Calculations on gaseous TaCl4 (name: tantalum tetrachloride) with ωB97X-D3(BJ) yield a Hirshfeld charge of the tantalum atom of 0.54 e, a Hirshfeld charge per Cl atom of -0.14 e, a Hirshfeld spin on Ta of 0.78 and a Hirshfeld spin population per Cl atom of 0.06.
With ωB97X-D3(BJ), we obtain for gaseous Ta(NtBu)(NH2)2⁺ (singlet, cation of: diamido(tert-butylimido)tantalum) a Hirshfeld charge of the tantalum atom of 1.02 e, a Hirshfeld charge of the tert-butylimido group of -0.03 e and a Hirshfeld q(NH2) per ligand of 0.00 e.